First-principles data

| compound | space group | system | functional | result |
|---|---|---|---|---|
| Ga2TiO5 | C2/c | uniaxial ε_[010] = +1.6%, ε⊥ = 0 | GFN1-xTB (tight binding) | energy relative to the unstrained cell 1.954 meV/atom; uniaxial stress, positive in tension 3.858 GPa |
| LaBiAl2O6 | I-42m | +0.75% (001) biaxial strain | CHGNet 0.3.0 (machine-learned potential) | energy relative to the unstrained cell 1.061 meV/atom; mean in-plane stress, positive in tension 1.837 GPa |
| CaTl2Si2 | P4mm | -1% (110) biaxial strain | PBE | energy relative to the unstrained cell 1.207 meV/atom; mean in-plane stress, positive in tension -0.628 GPa |
| PtS2 | P-3m1 | -1% biaxial strain in the (0001) plane | GFN1-xTB (tight binding) | energy relative to the unstrained cell 0.431 meV/atom; mean in-plane stress, positive in tension -0.057 GPa |